First-principles data

crystal  space group  case  functional  remark  result
zirconium iridium nitride (Zr₃IrN)  Cmcm, #63  -  r²SCAN+SOC  -  density of states within about 0.4 eV of the Fermi level 0.538 states/eV per atom
(101)-oriented intermetallic Ti₅Co₄Cu surface  P4/mmm, #123  11.5 Å film  DFT-r2SCAN  doubtful  net magnetic moment 0.44 μB/atom
InS  R-3m  sheet, 4 layers  DFT (LDA)  -  electron affinity 5.18 eV
(110)-oriented intermetallic Ca₅AuZn₄ surface  P4/mmm, #123  10.2 Å film  SG4  doubtful: it includes the strain energy of another functional's geometry  surface energy 0.75 J/m2
CaHOAt  C2/m, #12  -  DFT-PBEsol  -  static dielectric constant 9.1
CsHSe  -  (100)-cut slab, about 10 Å thick (on the ordered crystal's own axes), with Na for the outermost Cs  DFT-HSE06  -  electron affinity 2.10 eV
L12 TiIr3  Pm-3m  Rh substituting for Ti, 1 in 8  HSE12s  -  density of states within about 0.4 eV of the Fermi level 0.495 states/eV per atom
barium gold phosphide (Ba₂AuP)  I4/mmm, #139  -  DFT-PBEsol  -  volume 28.9 Å³/atom
cadmium mercury arsenide (Cd₃HgAs₈)  C222, #21  -  WC  -  density of states within about 0.4 eV of the Fermi level 0.097 states/eV per atom
MoVS₂Se₂  P6̄m2, #187  -  DFT (LDA)  -  density of states within about 0.4 eV of the Fermi level 0.472 states/eV per atom; spin polarisation near the Fermi level -11.50 %; largest spin moment on one atom 0.542 μB
intermetallic Pt₃Au  C2/m, #12  silver at the gold position (Ag_Au), 1 in 9  DFT-HSE06  -  density of states within about 0.4 eV of the Fermi level 0.788 states/eV per atom
(100)-oriented intermetallic LaIrGa₃ surface  I4mm, #107  4.3 Å film  SCAN+rVV10  doubtful  density of states within about 0.2 eV of the Fermi level 0.855 states/eV per atom
InGa5Se2S4  Cm  sheet, 1 layer  MACE-MPA-0 (machine-learned potential)  doubtful: it includes the strain energy of another functional's geometry  formation energy -0.59 eV/atom
indium aluminum arsenide (In₅Al₃As₈)  Pm, #6  neutral indium on the arsenic site (In_As) (site 3 of 8), 32-atom cell, from the pure elements  r²SCAN+D3(BJ)  doubtful: it includes the strain energy of another functional's geometry  formation energy 2.61 eV
(110)-oriented intermetallic Mg₃Sc₄Hf surface  P4/mmm, #123  11.4 Å film  DFT-HSE06  -  work function 3.37 eV
magnesium vanadium oxide (MgV₂O₄)  Imma, #74  selenium at the oxygen position (Se_O) (next to 2 Mg and 2 V), 1 in 16  AM05  -  density of states within about 0.4 eV of the Fermi level 0.497 states/eV per atom; spin polarisation near the Fermi level 94.44 %; net spin moment of the cell 16 μB; largest spin moment on one atom 2.050 μB
SrCaPI  R3m, #160  neutral strontium-site vacancy (V_Sr), 28-atom cell  MS1  -  net spin moment of the cell 2 μB; largest spin moment on one atom 0.228 μB
(001)-oriented intermetallic Mg₄Co surface  C2/c, #15  7.8 Å film  DFT-r2SCAN  -  density of states within about 0.2 eV of the Fermi level 0.456 states/eV per atom; spin polarisation near the Fermi level -5.48 %; largest spin moment on one atom 1.360 μB
NiAs-type magnesium telluride  P6₃/mmc, #194  germanium at the tellurium position (Ge_Te), 4.17% Ge  DFT-r2SCAN  -  lattice constant a 4.184 Å; lattice constant c 6.909 Å; mean distance from the doped site to its 6 nearest neighbours 2.894 Å; change in volume per atom -0.481 %
intermetallic YRh₄Ga₂Al  R3̄m, #166  -  DFT-PBEsol  -  volume 14.8 Å³/atom
Mg₂Zn₃S₄Se  Imm2, #44  -  DFT-PBEsol  -  volume 21.1 Å³/atom
intermetallic Pd₄In₃Al  P4/mmm, #123  cadmium at the indium position (Cd_In) (next to 1 Al, 5 In and 8 Pd), 1 in 12  MS-B86bl  -  density of states within about 0.4 eV of the Fermi level 0.315 states/eV per atom
TiPdNi4  F-43m  neutral Ti-on-Pd antisite, 24-atom cell  DFT-r2SCAN  -  mean outward shift of the defect site's first shell of neighbours 0.003 Å; largest shift of a host atom 0.121 Å
barium zinc chloride (BaZnCl₄)  Pbcn, #60  (001) face, 10.2 Å film  HSE12  -  calculated smallest direct gap 6.632 eV